Simulation summary

Ni2Al3 (P-3m1, #164), interstitial Ar diffusion by DFT-r2SCAN (remark: not checked against measurements; reaching this path from the most stable site may cost more) -> diffusion barrier in the (001) plane without zero-point correction 1.17 eV, energy barrier to diffusion parallel to the (001) plane including zero-point vibrational energy 1.16 eV
TiAlN2 (I4_1/amd, #141), interstitial I diffusion, in its equilibrium configuration I kicks out a host N atom and occupies its site by RPBE on rescaled r2SCAN geometries (remark: not checked against measurements; the small cell strains the interstitial, raising its energy; the small cell strains the saddle, raising its energy; a lower path may have been missed; reaching this path from the most stable site may cost more; by separate channels that join only at a higher energy) -> diffusion barrier in the (001) plane without zero-point correction 3.56 eV, migration energy Em within the (001) plane including r2SCAN ZPE 3.55 eV
Ti2AlC (P6_3/mmc, #194), interstitial Cl diffusion by RPBE on rescaled r2SCAN geometries (remark: not checked against measurements; a lower path may have been missed) -> diffusion barrier in the (001) plane without zero-point correction 1.02 eV, migration energy Em within the (001) plane including r2SCAN ZPE 1.00 eV
Co (P6_3/mmc, #194), interstitial P diffusion, ferromagnetic state by RPBE (remark: not checked against measurements) -> diffusion barrier in the (001) plane without zero-point correction 0.34 eV, energy barrier to diffusion parallel to the (001) plane including zero-point vibrational energy 0.32 eV
Ru2Al3 (I4/mmm, #139), interstitial He diffusion by r2SCAN+rVV10 on rescaled r2SCAN geometries (remark: not checked against measurements; reaching this path from the most stable site may cost more) -> diffusion barrier in the (001) plane without zero-point correction 0.44 eV, migration energy Em within the (001) plane including r2SCAN ZPE 0.41 eV
TiTaN2 (I4_1/amd, #141), interstitial F diffusion by DFT-r2SCAN (remark: not checked against measurements; the real crystal is probably full of vacancies, unlike this ideal one) -> diffusion barrier in the (001) plane without zero-point correction 1.03 eV, energy barrier to diffusion parallel to the (001) plane including zero-point vibrational energy 1.02 eV